Ni3Sn-type AlLa3 by r²SCAN => density of states within about 0.2 eV of the Fermi energy 1.069 states/eV per atom
hexagonal nickel antimonide by vdW-DF2 => density of states within about 0.2 eV of the Fermi energy 0.691 states/eV per atom, mean Fermi velocity ⟨v_F⟩ 5.323 10⁵ m/s
B2 ScAg [Pm-3m], +3% uniaxial strain along [001] by PBEsol => density of states within about 0.2 eV of the Fermi energy 0.849 states/eV per atom, mean Fermi velocity ⟨v_F⟩ 4.368 10⁵ m/s, isotropically averaged Drude plasma energy 5.052 eV, unscreened plasma energy in the basal plane 4.991 eV, unscreened plasma frequency along c 5.172 eV, (ρλ)_avg over directions 9.951 10⁻¹⁶ Ω m²
In2NP [R3m] by r²SCAN => density of states within about 0.2 eV of the Fermi energy 0.095 states/eV per atom
fcc calcium, sheared by +3% between the [001] and [110] axes by vdW-DF => density of states within about 0.2 eV of the Fermi energy 1.187 states/eV per atom, isotropically averaged Drude plasma energy 4.362 eV, (ρλ)_avg over directions 12.45 10⁻¹⁶ Ω m², strain energy 2.063 meV per atom, shear component of the stress tensor 0.565 GPa
rock-salt NbC [Fm-3m] by r²SCAN => density of states within about 0.2 eV of the Fermi energy 0.354 states/eV per atom, mean Fermi velocity ⟨v_F⟩ 8.419 10⁵ m/s, isotropically averaged Drude plasma energy 7.661 eV, (ρλ)_avg over directions 7.157 10⁻¹⁶ Ω m²
AlAu2Hf [Fm-3m, no. 225] by PBEsol => density of states within about 0.2 eV of the Fermi energy 0.307 states/eV per atom, mean Fermi velocity ⟨v_F⟩ 7.933 10⁵ m/s, G_VRH 25.49 GPa, Hill-averaged Young's modulus 72.61 GPa, second-order elastic constant C11 175.2 GPa, second-order elastic constant C12 152.4 GPa
B2 AuLu [Pm-3m, no. 221] by r²SCAN => density of states within about 0.2 eV of the Fermi energy 0.454 states/eV per atom, mean Fermi velocity ⟨v_F⟩ 7.897 10⁵ m/s
fluorite-type PtAl2 [Fm-3m] by LAK => density of states within about 0.2 eV of the Fermi energy 0.376 states/eV per atom, mean Fermi velocity ⟨v_F⟩ 10.37 10⁵ m/s
rutile ruthenium(IV) oxide, uniaxial strain ∥ [110]: +1%, transverse dimensions constant by PBEsol => density of states within about 0.2 eV of the Fermi energy 0.578 states/eV per atom, isotropically averaged Drude plasma energy 3.655 eV, (ρλ)_avg over directions 11.55 10⁻¹⁶ Ω m², strain energy 1.690 meV per atom, uniaxial normal stress (compression negative) 5.112 GPa; vs lab value: unstrained RuO2 (P42/mnm): plasma energy = 5.22 eV (Drude term of Drude-Lorentz fit, bulk)
CMoTi [P3m1, no. 156] by PW91 => density of states within about 0.2 eV of the Fermi energy 0.616 states/eV per atom, mean Fermi velocity ⟨v_F⟩ 2.062 10⁵ m/s
B11 AuTi by LDA => density of states within about 0.2 eV of the Fermi energy 0.501 states/eV per atom, mean Fermi velocity ⟨v_F⟩ 4.085 10⁵ m/s